At the optB88-vdW//rev-vdW-DF2 level, the reaction CHCO* → CHC* + O* on Ir(100) (remark: not checked against measurements) shows an energy of reaction with all species adsorbed separately of 0.01 eV.